DFT results

Q: What does HSE06 give for SrGe2I5Br in Cm, monoclinic?
A: The computed Eg is 2.93 eV.

Task: estimate the PBEsol result for rock-salt AlAs.
Answer: density of states N(E) averaged over approximately EF ± 0.4 eV 0.378 states/eV per atom

Q: What does PBEsol give for a (10-10) film of Cu5Al (about 8 Å thick ({11-20} on the underlying hexagonal axes))?
A: The density of states N(E) averaged over approximately EF ± 0.2 eV is 0.339 states/eV per atom.

Task: estimate the HSE06 result for Cu2HfSSe2 in C2/m.
Answer: computed Eg^dir 1.642 eV

Q: What does SCAN+rVV10 give for ZrCuSn in P-6m2 (remark: doubtful: it includes the strain energy of another functional's geometry)?
A: The E_f is -0.47 eV atom⁻¹.

Task: estimate the r²SCAN result for Nb_Zr in Hf2ZrC3 in P-3m1, trigonal (12.5% Nb).
Answer: unit cell dimension a 3.290 angstrom, c lattice constant 16.13 angstrom, ⟨dNN⟩ (dopant site, 6-fold coordination) 2.288 angstrom and relative change in volume per atom -0.702 %

Task: estimate the r2SCAN+rVV10 result for Ni_Rh in ScHfIrRh in F-43m, cubic (1 in 8).
Answer: substitutional energy 1.00 eV

Task: estimate the SevenNet-0 (machine-learned potential) result for Pb2TiZrO6 in Pmm2, orthorhombic.
Answer: volume 14.5 A^3/atom